DFT results

| Compound | System | Theory | Lower bound on the magnitude of the transition-state imaginary frequency [cm⁻¹] |
|---|---|---|---|
| Si(100)-(2×1), with one H on each dimer atom | etch step (*Si)2(*SiH)SiH + H2O(g) + H2O(g) → (*Si)(*SiH)SiH(OH) + *SiH + H2O(g) (H2O breaking the Si-Si back bond, with a second H2O as the proton's relay), 1.18 nm² cell | r²SCAN+rVV10 | 648 |
| hydroxylated low-quartz SiO2(0001) with 9.7 geminal Si-OH per nm² | etch step (*O)2Si(OH)2 + HF(g) + HF(g) → (*O)2SiF(OH) + HF(g) + H2O(g) (HF replacing OH, with a second HF as the proton's relay), 1.44 nm² supercell | r²SCAN+rVV10 | 241 |